Within LDA, Zn2Ca3Sr2 (#12) (remark: without LO-TO splitting) is found to have a highest phonon wavenumber at q = 0 (without LO–TO splitting) of 178 cm-1. Within PET-MAD-S 1.6 (machine-learned potential), Sn3Au3Ca (#11) (remark: without LO-TO splitting) is found to have a highest phonon wavenumber at q = 0 (without LO–TO splitting) of 164 cm-1. In2Y3La (#26) was studied in PBEsol (remark: without LO-TO splitting), where its highest phonon wavenumber at q = 0 (without LO–TO splitting) equals 172 cm-1. MoWZn2N4 (#187) was studied in PET-OMat-S (machine-learned potential) (remark: without LO-TO splitting), where its highest phonon wavenumber at q = 0 (without LO–TO splitting) equals 716 cm-1. NiB4 (#166) was studied in PBEsol (remark: without LO-TO splitting), where its highest phonon wavenumber at q = 0 (without LO–TO splitting) equals 957 cm-1. Pd2ZrSr (#123) was studied in PBEsol (remark: without LO-TO splitting), where its highest phonon wavenumber at q = 0 (without LO–TO splitting) equals 181 cm-1. Within PBEsol, Tl5LaTe4 (#12) (remark: without LO-TO splitting) is found to have a highest phonon wavenumber at q = 0 (without LO–TO splitting) of 128 cm-1. GaZnPdRh (#99) was studied in SevenNet-l3i5 (machine-learned potential) (remark: without LO-TO splitting), where its highest phonon wavenumber at q = 0 (without LO–TO splitting) equals 200 cm-1. Within PBEsol, AlNiLaMg (#36) (remark: without LO-TO splitting) is found to have a highest phonon wavenumber at q = 0 (without LO–TO splitting) of 285 cm-1. Within PBEsol, Cs2AgIrCl6 (Fm-3m) (remark: without LO-TO splitting) is found to have a highest phonon wavenumber at q = 0 (without LO–TO splitting) of 325 cm-1. MoZr3C2N2 (#8) was studied in PBEsol (remark: without LO-TO splitting), where its highest phonon wavenumber at q = 0 (without LO–TO splitting) equals 655 cm-1. Within vdW-DF-cx, RbClF (I4/mmm) (remark: without LO-TO splitting) is found to have a highest phonon wavenumber at q = 0 (without LO–TO splitting) of 412 cm-1. Within MACE-MPA-0 (machine-learned potential), Sn2NiRuTa2 (#122) (remark: without LO-TO splitting) is found to have a highest phonon wavenumber at q = 0 (without LO–TO splitting) of 231 cm-1. Within MACE-MPA-0 (machine-learned potential), Mo5Sc (#65) (remark: without LO-TO splitting) is found to have a highest phonon wavenumber at q = 0 (without LO–TO splitting) of 276 cm-1. Within PET-OMat-S (machine-learned potential), Ag2Au4Ca (#139) (remark: without LO-TO splitting) is found to have a highest phonon wavenumber at q = 0 (without LO–TO splitting) of 200 cm-1. NbCu2 (P63/mmc) was studied in PBEsol (remark: without LO-TO splitting), where its highest phonon wavenumber at q = 0 (without LO–TO splitting) equals 348 cm-1. Within Stillinger-Weber (force field), Hg2Zn2SeTe3 (P3m1) (remark: without LO-TO splitting) is found to have a highest phonon wavenumber at q = 0 (without LO–TO splitting) of 272 cm-1. Within PBEsol, Mg5Se4Te (I-4m2) (remark: without LO-TO splitting) is found to have a highest phonon wavenumber at q = 0 (without LO–TO splitting) of 317 cm-1. LaTlI (P-3m1) was studied in rVV10 (remark: without LO-TO splitting), where its highest phonon wavenumber at q = 0 (without LO–TO splitting) equals 129 cm-1. Within PBEsol, MgVRu2 (P4/mmm) (remark: without LO-TO splitting) is found to have a highest phonon wavenumber at q = 0 (without LO–TO splitting) of 332 cm-1. Within EAM (force field), Mo6Ta (#148) (remark: without LO-TO splitting) is found to have a highest phonon wavenumber at q = 0 (without LO–TO splitting) of 257 cm-1. Within PBEsol, RuIr2NiAl4 (P4mm) (remark: without LO-TO splitting) is found to have a highest phonon wavenumber at q = 0 (without LO–TO splitting) of 439 cm-1. Ni3PdCo3 (#107) was studied in MACE-MPA-0 (machine-learned potential) (remark: without LO-TO splitting), where its highest phonon wavenumber at q = 0 (without LO–TO splitting) equals 246 cm-1. KGeO6I (#149) was studied in PBEsol (remark: without LO-TO splitting), where its highest phonon wavenumber at q = 0 (without LO–TO splitting) equals 688 cm-1.